The band of the O-H stretch of weakly hydrogen-bonded OH bonded to Si (the 3rd highest in wavenumber of 3 such; one mode per cell) at the reacting site after the step Hf-O-H* + TiCl4 → Hf-O-TiCl3* + HCl (earlier: HfCl4 binds at O-H and loses Cl as HCl, then H2O replaces the grafted group's Cl with OH, releasing HCl (three times)) on hydroxylated α-cristobalite SiO2(101) (single silanols, 4.9 OH/nm²) (1.6 nm² supercell) was studied in DFT-PBEsol (remark: not checked against measurements; the product may have lower forms), where its IR intensity per cell with the field normal to the surface equals 340 km/mol.
Within DFT-PBEsol, the band of the bend of OH bonded to two Hf (mixed with the Hf-O stretch of OH bonded to two Hf; the 4th highest in wavenumber of 4 such; one mode per cell) at the reacting site after the step O-H* + HfCl4 → O-HfCl3* + HCl on OH-terminated amorphous HfO2 (6.7 OH nm⁻²) (1.2 nm² supercell) (remark: not checked against measurements; one small patch, and a learned potential made the glass; the product may have lower forms) is found to have an IR intensity per cell with the field normal to the surface of 25 km/mol.
Within rev-vdW-DF2, the band of the skeletal bend at C bonded to three C and Pt (mixed with the skeletal bend at CH bonded to two C and Pt; the higher in wavenumber of 2 such; one mode per cell) at the reacting site after the step Pt(MeCp)Me3 → Pt(MeCp)Me2* + Me* on Ru(0001) surface with a (2×2) overlayer of O in hcp hollows at 0.25 ML coverage (1.0 nm² supercell) (remark: not checked against measurements; the product may have lower forms) is found to have an IR intensity per cell with the field normal to the surface of 0.7 km/mol.
Within DFT-PBEsol, the band of the N-H stretch of NH bonded to two Si (one mode per cell) at the reacting site after the step N-H* + B2H6 → N-B2H5* + H2 on NH2/NH-terminated β-Si3N4(0001) (6.0 NH2 nm⁻², 6.0 NH nm⁻²) (1.5 nm² supercell) (remark: not checked against measurements; the product may have lower forms; rough, from few k-points) is found to have an in-plane IR intensity per cell (x + y) of 35 km/mol.